Simulation summary

compound & space group & system & theory & remark & result & experiment \\
\hline
PtTi & Pm-3m, No. 221 & on the lattice of HfPt & PBE & - & density of states within about 0.2 eV of the Fermi level 1.657 states/eV per atom; mean Fermi velocity 3.348 10⁵ m/s; largest spin moment on one atom 0.000 μB & - \\
CoCrBr$_4$ & Cmmm, No. 65 & at 6 GPa & PBEsol & - & net moment 0.17 μB/atom & - \\
Al$_5$Cu & P-3m1, No. 164 & -4.5% uniaxial strain along [0001], other dimensions held & r2SCAN & without LO-TO splitting & top optical phonon 392 cm-1 & - \\
PbCsBr$_2$I & Pmmm, No. 47 & - & HSE06@PBE & - & calculated band gap 3.13 eV & - \\
VCu$_3$I$_6$O$_{18}$ & P-1, No. 2 & - & PBE+U & - & largest spin moment on one atom 1.890 μB & - \\
GaVO4 & P3121 & - & PBE+U & - & largest spin moment on one atom 0.000 μB & - \\
Ga$_2$NP & P-4m2, No. 115 & - & HSE06 & - & calculated band gap 0.34 eV & - \\
LiAgF2 & P4/mmm & - & PBE & - & energy of formation -1.76 eV/atom & - \\
CdY$_2$S$_4$ thiospinel & - & - & HSE06@PBE & - & calculated smallest direct gap 2.138 eV & - \\
NiAs2 & Fm-3m & +1% uniaxial strain along [110] & MACE-MPA-0 (machine-learned potential) & without LO-TO splitting & top optical phonon 138 cm-1 & - \\
PdCoGe$_2$ & P2$_1$, No. 4 & -1% biaxial strain in the (001) plane & PBEsol & - & volume 13.8 Å³/atom & - \\
Sc2TiSiO7 & Cm & +0.5% uniaxial strain along [100] & optB88-vdW & doubtful & hole mass (harmonic mean over directions) 4.849 m_e & - \\
TiSiC$_2$ & P3m1, No. 156 & +1.5% biaxial strain in the (0001) plane & PET-OMat-S (machine-learned potential) & - & energy relative to the unstrained cell 5.726 meV/atom; mean in-plane stress, positive in tension 4.950 GPa & - \\
ZnAgIn$_2$ & Fm-3m, No. 225 & - & PBE & - & calculated band gap 0.00 eV & - \\
epsilon-TiH2 & I4/mmm & - & PBE & - & density of states within about 0.2 eV of the Fermi level 0.450 states/eV per atom & - \\
Pb$_2$SSe & - & two-dimensional structure, +1% biaxial strain in its plane & PBE & doubtful & hole mass (harmonic mean over directions) 0.249 m_e & - \\
manganous ferrite & F-43m, No. 216 & on the lattice of MnAl2O4 & HSE06 & - & largest spin moment on one atom 3.916 μB & unstrained MnFe2O4 (spinel, Fd-3m): ordered moment 4.6 μB (for Mn, 4.2 K, tetrahedral A-site average, about 81% Mn, rest Fe, neutron diffraction) \\
Mo2V2S5Se3 & P3m1 & +0.8% uniaxial strain along [1-100] & PBE+D3(BJ) & - & lattice constant a 3.211 Å; lattice constant c 24.22 Å; density 5.331 g/cm³; mean distance to the nearest neighbour 2.402 Å; shortest distance from Mo to its first shell of neighbours 2.397 Å; longest distance from Mo to its first shell of neighbours 2.528 Å & - \\
SnCO$_4$ & P321, No. 150 & - & PBEsol & doubtful & mean electronic relative permittivity 4.395; long-wavelength refractive index (mean over directions) 2.096 & - \\
Pb$_2$CdSe$_2$Te & Imm2, No. 44 & - & PBE & doubtful: it includes the strain energy of another functional's geometry & energy of formation -0.48 eV/atom & - \\
In$_2$Ru$_3$Mn$_3$C$_2$ & P4mm, No. 99 & - & PBEsol & - & lattice constant a 4.018 Å; lattice constant c 7.897 Å; density 9.401 g/cm³; mean distance to the nearest neighbour 2.134 Å; shortest distance from Ru to its first shell of neighbours 1.976 Å; longest distance from Ru to its first shell of neighbours 2.087 Å & - \\
Zn$_6$S$_2$Se$_3$Te & Cm, No. 8 & -3.6% uniaxial strain along [010], other dimensions held & PET-OMat-S (machine-learned potential) & - & energy relative to the unstrained cell 10.02 meV/atom; uniaxial stress, positive in tension -3.950 GPa & - \\
Ta2NbN3 & P-6m2 & - & PET-OMAD-S (machine-learned potential) & - & bulk modulus 309 GPa & - \\
Mg3Zn2O5 & C2/m & +1.6% biaxial strain in the (001) plane, other dimensions held & PBE & - & calculated band gap 2.21 eV & - \\